DFT results

Task: estimate the r²SCAN+rVV10 result for Cs3 Cu3 P2 (#166).
Answer: electron DOS effective mass 0.92 m_0, 300 K effective density of conduction-band states NC 2.2e+19 cm⁻³, energy distance from the lowest conduction band to the next 0.00 eV, effective mass of holes 1.3 m_0, effective hole mass for density of states calculations 2.8 m_0 and valence band effective density of states Nv at 300 K 1.2e+20 cm⁻³

Task: estimate the r²SCAN+rVV10 result for CuSiF6·4H2O (#14).
Answer: bulk/shear modulus ratio 1.75, compressional wave velocity 4.63 km s⁻¹, transverse acoustic velocity 2.64 km s⁻¹, average elastic wave velocity vm 2.93 km s⁻¹, Debye temperature 429 K and lower limit of lattice thermal conductivity 1.3 W/(m·K)

Q: What does r²SCAN+rVV10 give for Br2 Cl4 Cs2 Nb1 (#139)?
A: The distance between the nearest niobium and chlorine atoms is 2.42 Å, the distance between the nearest niobium and bromine atoms is 2.60 Å and the distance between the nearest cesium and chlorine atoms is 3.68 Å.

Task: estimate the DFT-r2SCAN result for the 99Ru Mössbauer spectrum of Y4NiRu2 (R-3m).
Answer: Ru Mössbauer isomer shift with respect to ruthenium metal 0.22 mm/s, eQV_zz(Ru) -0.06 mm/s, Ru-site Vzz -0.81 ×10²¹ V/m² and EFG asymmetry parameter η at the Ru site 0.00

Q: What does r²SCAN+rVV10 give for Au1 Sb2 Y5 (#62)?
A: The magnetization M is 0.2 Bohr magnetons per atom.

Task: estimate the DFT-r2SCAN result for Al6 Mn1 Ru5 (#65).
Answer: volume per atom 13 Å³ per atom

Q: What does DFT-r2SCAN give for Au1 Ga1 In1 (#129)?
A: The formation energy per atom is -0.3 eV per atom.

Q: What does DFT-r2SCAN give for C5 Zr6 (#12)?
A: The mean Zr Bader volume is 13.7 Å³ and the mean C Bader volume is 15.1 Å³.

Task: estimate the DFT-r2SCAN result for Ga3 La2 Pt4 Ti1 (#115).
Answer: magnetization M 0.0 Bohr magnetons per atom

Q: What does DFT-r2SCAN give for Al4 Fe3 Ni1 (#123)?
A: The intensity reflection coefficient at 450 nm is 47 %, the intensity reflection coefficient at 550 nm is 51 %, the intensity reflection coefficient at 633 nm is 56 % and the intensity reflection coefficient at 650 nm is 56 %.

Q: What does DFT-r2SCAN give for Li2SrCrN3 (Pbca)?
A: The occupation n_3d per Cr atom is 4.4, the occupied Cr 3d band center relative to the valence band maximum is -3.72 eV, the occupation n_2p per N atom is 4.3 and the occupied N 2p band center relative to the valence band maximum is -3.24 eV.

Q: What does DFT-r2SCAN give for Al1 La1 (#57)?
A: The spectral extent of optical hyperbolicity is 0.00 eV and the average imaginary part of the interband relative permittivity (800–2500 nm) is 52.

Task: estimate the r²SCAN+rVV10 result for As1 Rb1 S3 Tl1 (#12).
Answer: formation energy per atom -0.6 eV per atom

Task: estimate the r²SCAN shifted to the HSE06 gap result for Li2 S1 Se3 V2 (#156).
Answer: calculated blueshift of the absorption onset from the bandgap 0.14 eV, threshold energy for direct absorption of 10 per micrometer 1.59 eV and photovoltaic efficiency limit of a 0.5 μm film from direct optical transitions 27.2 %

Q: What does DFT-r2SCAN give for Ca1 Mg1 Zn1 (#189)?
A: The bulk modulus B0 is 38 GPa.

Task: estimate the r²SCAN+rVV10 result for C9H4Cl6O4 (#4).
Answer: second-order elastic constant C46 -0.5 GPa